Calculated properties

## (001)-oriented cubic TaSTe surface (space group #216), 16.0 Å thin film
r2SCAN results
average DOS within approximately ±0.2 eV of the Fermi level: 0.506 states/eV per atom

## orthorhombic NbVN2 (space group #25), neutral Nb_V, simulation box of 32 atoms
PBEsol results
mean radial shift ⟨Δr⟩ of the defect's first neighbours (negative if inward): 0.045 Å
maximum atomic displacement in the host lattice: 0.045 Å

## Sn2SeS3 (space group P-3m1)
r2SCAN+rVV10 results
ΔH_f: -0.56 eV/atom

## (010)-oriented monoclinic YAl3N4 surface (space group #8), 8.2 Å thin film
HSE06@PBE results
computed minimum direct band gap: 3.053 eV